Computed values

We ran r²SCAN on Na4O12Si3Sn2 in R-3c, #167 and found that its electric field gradient Vzz at Sn is 3.18 ×10²¹ V/m², its Sn-site field-gradient asymmetry parameter is 0.00, its electric field gradient Vzz at Si is 0.76 ×10²¹ V/m² and its Si-site field-gradient asymmetry parameter is 0.50.

We ran r²SCAN on Cu2Sn4Y3 in C2/m, #12 and found that its electric field gradient Vzz at Cu is 1.60 ×10²¹ V/m², its Cu-site field-gradient asymmetry parameter is 0.05, its Cu quadrupolar coupling magnitude is 8.51 MHz and its position of the highest-frequency peak in the copper NQR spectrum is 4.26 MHz.

We ran r²SCAN on La2NiRh2Si3 in Amm2, #38 and found that its electric field gradient Vzz at Ni is 8.21 ×10²¹ V/m², its Ni-site field-gradient asymmetry parameter is 0.26, its Ni quadrupolar coupling magnitude is 32.2 MHz and its position of the highest-frequency peak in the nickel NQR spectrum is 16.3 MHz.

We ran r²SCAN on CaGaInIr in C2/m, #12 and found that its electric field gradient Vzz at Ca is -3.70 ×10²¹ V/m², its Ca-site field-gradient asymmetry parameter is 0.79, its Ca quadrupolar coupling magnitude is 3.65 MHz, its position of the highest-frequency peak in the calcium NQR spectrum is 0.730 MHz, its electric field gradient Vzz at In is -8.65 ×10²¹ V/m² and its In-site field-gradient asymmetry parameter is 0.78.

We ran r²SCAN+rVV10 on NY2 in P-3m1, #164 and found that its electric field gradient Vzz at Y is -1.12 ×10²¹ V/m², its Y-site field-gradient asymmetry parameter is 0.00, its electric field gradient Vzz at N is 0.17 ×10²¹ V/m², its N-site field-gradient asymmetry parameter is 0.00, its N quadrupolar coupling magnitude is 0.083 MHz and its position of the highest-frequency peak in the nitrogen NQR spectrum is 0.062 MHz.

When (N2H6)Br2·2H2O in P2_1/c, #14 is calculated with r²SCAN+rVV10, the electric field gradient Vzz at N is 8.44 ×10²¹ V/m², the N-site field-gradient asymmetry parameter is 0.09, the N quadrupolar coupling magnitude is 4.17 MHz, the position of the highest-frequency peak in the nitrogen NQR spectrum is 3.22 MHz, the electric field gradient Vzz at O is -12.0 ×10²¹ V/m² and the O-site field-gradient asymmetry parameter is 0.86.

We ran r²SCAN on Bi3MnS6 in P2_1/m, #11 and found that its electric field gradient Vzz at Mn is -1.16 ×10²¹ V/m², its Mn-site field-gradient asymmetry parameter is 0.45, its Mn quadrupolar coupling magnitude is 9.27 MHz and its position of the highest-frequency peak in the manganese NQR spectrum is 2.68 MHz.

We ran r²SCAN+rVV10 on AlBaPd in P4/nmm, #129 and found that its electric field gradient Vzz at Ba is 2.63 ×10²¹ V/m², its Ba-site field-gradient asymmetry parameter is 0.00, its Ba quadrupolar coupling magnitude is 15.0 MHz, its position of the highest-frequency peak in the barium NQR spectrum is 7.52 MHz, its electric field gradient Vzz at Pd is 0.77 ×10²¹ V/m² and its Pd-site field-gradient asymmetry parameter is 0.00.